First-principles data

With DFT-LDA, we obtain for Cr4NbTa [I-4m2, No. 119] (remark: doubtful: it includes the strain energy of another functional's geometry) an energy of mixing from TaCr2 and NbCr2 in the Fd-3m structure of -0.242 meV/atom.